{"formula": "YMn2SiN", "sg": "Cmcm, No. 63", "case": "neutral N-site vacancy (V_N), N-rich", "xc": "r²SCAN", "E_form [eV]": 3.32}
{"formula": "Sr2LaAgSe4", "sg": "P2/m, No. 10", "case": "neutral Ag-site vacancy (V_Ag), Ag-rich", "xc": "r²SCAN+rVV10", "E_form [eV]": 0.89}
{"formula": "Ta4SiTe4", "sg": "Pbam, No. 55", "case": "neutral Te-site vacancy (V_Te), site 4g at 0.18 0.81 0, Te-rich", "xc": "r²SCAN+rVV10", "E_form [eV]": 2.59}
{"formula": "LiEu4B3N6", "sg": "Im-3m, No. 229", "case": "neutral Li-site vacancy (V_Li), Li-rich", "xc": "r²SCAN", "E_form [eV]": 1.05}
{"formula": "CaAl2O4", "sg": "P21/m", "case": "neutral O vacancy, site 2e at 0.14 0.25 0.07, O-rich", "xc": "r²SCAN", "E_form [eV]": 7.26}
{"formula": "cubic SrRuO3", "sg": "Pm-3m", "case": "neutral Sr vacancy, Sr-rich", "xc": "r²SCAN", "remark": "Another defect let the crystal relax to a form that is 22 meV per atom lower, so the crystal is unstable at 0 K, and these numbers are for the undistorted form", "E_form [eV]": 5.81}
{"formula": "La2RhIn8", "sg": "P4/mmm, No. 123", "case": "neutral La-site vacancy (V_La), La-rich", "xc": "r²SCAN", "E_form [eV]": 3.07}
{"formula": "Cs3BP2", "sg": "C2/c, No. 15", "case": "neutral B-site vacancy (V_B), B-rich", "xc": "r²SCAN+rVV10", "E_form [eV]": 1.19}
{"formula": "Ba5Si8O21", "sg": "C2/c", "case": "neutral Ba vacancy, site 8f at 0.11 0.48 0.44, Ba-rich", "xc": "r²SCAN", "E_form [eV]": 11.15}
{"formula": "Ba3Ca2Si2N6", "sg": "C2/c, No. 15", "case": "neutral Ba-site vacancy (V_Ba), site 8f at 0.06 0.24 0.99, Ba-rich", "xc": "r²SCAN", "E_form [eV]": 4.53}
{"formula": "KZn4P3", "sg": "R-3m, No. 166", "case": "neutral K-site vacancy (V_K), K-rich", "xc": "r²SCAN", "E_form [eV]": 1.82}
{"formula": "Ag4CdGe2S7", "sg": "Cc, No. 9", "case": "neutral Ag-site vacancy (V_Ag), site 4a at 0.22 0.31 0.07, Ag-rich", "xc": "r²SCAN", "E_form [eV]": 0.93}
{"formula": "defect chalcopyrite ZnGa2Se4", "case": "neutral Ga-site vacancy (V_Ga), site 2c at 0 0.5 0.25, Ga-rich", "xc": "r²SCAN", "E_form [eV]": 3.51}
{"formula": "BiNiO3", "sg": "P-1", "case": "neutral Ni vacancy, site 1h at 0.5 0.5 0.5, Ni-rich", "xc": "r²SCAN+U", "E_form [eV]": 3.38}
{"formula": "β-BiNbO4", "case": "neutral O-site vacancy (V_O), site 2i at 0.49 0.1 0.32, O-rich", "xc": "r²SCAN", "E_form [eV]": 4.09}
{"formula": "TaWMn4", "sg": "P-3m1, No. 164", "case": "neutral Ta-site vacancy (V_Ta), Ta-rich", "xc": "r²SCAN", "E_form [eV]": 4.17}
{"formula": "MnPd12Ag3", "sg": "P4/mmm, No. 123", "case": "neutral Pd-site vacancy (V_Pd), site 1d at 0.5 0.5 0.5, Pd-rich", "xc": "r²SCAN", "E_form [eV]": 1.12}
{"formula": "TiSnO4", "sg": "Cmmm, No. 65", "case": "neutral O-site vacancy (V_O), site 4g at 0.3 0 0, O-rich", "xc": "r²SCAN", "E_form [eV]": 4.20}
{"formula": "α-MoGe2", "case": "neutral Ge-site vacancy (V_Ge), site 4c at 0.14 0.25 0.46, Ge-rich", "xc": "r²SCAN", "E_form [eV]": 2.46}
{"formula": "TbRhSn", "sg": "P-62m", "case": "neutral Rh vacancy, site 2d at 1/3 2/3 0.5, Rh-rich", "xc": "r²SCAN", "E_form [eV]": 1.70}
{"formula": "Ba2Nb15O32", "sg": "R-3, No. 148", "case": "neutral Ba-site vacancy (V_Ba), Ba-rich", "xc": "r²SCAN", "E_form [eV]": 4.63}
{"formula": "Zr3Mn2Ga6", "sg": "Pmmn, No. 59", "case": "neutral Zr-site vacancy (V_Zr), site 2a at 0.25 0.25 0.23, Zr-rich", "xc": "r²SCAN", "E_form [eV]": 2.32}
{"formula": "SrNi5As3", "sg": "Cmcm, No. 63", "case": "neutral Ni-site vacancy (V_Ni), site 8f at 0 0.19 0.57, Ni-rich", "xc": "r²SCAN", "E_form [eV]": 0.44}
{"formula": "FeGaGe", "sg": "Fddd", "case": "neutral Ge vacancy, Ge-rich", "xc": "r²SCAN", "E_form [eV]": 0.94}
{"formula": "TiGeSi", "sg": "C2/c", "case": "neutral Ge vacancy, Ge-rich", "xc": "r²SCAN", "E_form [eV]": 1.75}
{"formula": "Ba4Ta2O9", "sg": "P63/m", "case": "neutral O vacancy, site 6h at 0.47 0.05 0.25, O-rich", "xc": "r²SCAN", "E_form [eV]": 6.04}
{"formula": "LaCu2Si2", "sg": "I4/mmm, No. 139", "case": "neutral Cu-site vacancy (V_Cu), Cu-rich", "xc": "r²SCAN", "E_form [eV]": 1.34}
{"formula": "CoSi2", "sg": "Cmce, No. 64", "case": "neutral Co-site vacancy (V_Co), Co-rich", "xc": "r²SCAN", "E_form [eV]": 2.13}
{"formula": "wurtzite-stannite Cu2ZnGeS4", "sg": "Pmn21", "case": "neutral Cu vacancy, Cu-rich", "xc": "r²SCAN", "E_form [eV]": 0.53}
{"formula": "PdS2O7", "sg": "P21/c", "case": "neutral O vacancy, site 4e at 0.25 0.75 0.71, O-rich", "xc": "r²SCAN", "E_form [eV]": 2.37}
{"formula": "Fe4CoGa2", "sg": "R-3m, No. 166", "case": "neutral Ga-site vacancy (V_Ga), Ga-rich", "xc": "r²SCAN", "remark": "ends as Fe on Ga's site beside a vacancy of Fe", "E_form [eV]": 1.13}
{"formula": "LaTaON2", "sg": "Fmmm", "case": "neutral La vacancy, La-rich", "xc": "r²SCAN", "remark": "Another defect let the crystal relax to a form that is 4 meV per atom lower, so the crystal is unstable at 0 K", "E_form [eV]": 8.12}